Computed values

SnPb₄S₃Te₂ (Cm, monoclinic), neutral Va_Pb (site 1 of 4), 30-atom supercell by rev-vdW-DF2 → mean outward relaxation of the nearest neighbours around the defect 0.029 Å, maximum displacement of a host atom from its unrelaxed position 0.463 Å
Hf₃N₄ (I4̄3d, cubic), neutral Va_N, 28-atom supercell by DFT-r2SCAN → mean outward relaxation of the nearest neighbours around the defect -0.033 Å, maximum displacement of a host atom from its unrelaxed position 0.114 Å